- TiSi2 in Cmcm, interstitial Mn: r²SCAN Mn Bader charge -1.21 e, μ(Mn) 0 Bohr magnetons, trace of the relaxation volume tensor 16.9 Å³, nearest Mn–Si separation 2.14 Å, nearest Mn–Ti separation 2.70 Å
- C1 Nb1 in Fm3̄m, manganese diffusion by exchange with a vacancy, replacing carbon, with a carbon-site vacancy as its partner: r²SCAN QTAIM charge of Mn in the ground-state configuration -0.11 e, local magnetic moment on Mn in the most stable configuration 0.94 Bohr magnetons, defect-induced volume change upon relaxation, lowest-energy state 10.7 Å³, minimum Mn-C distance in the ground state 2.14 Å, minimum Mn-Nb distance in the ground state 2.23 Å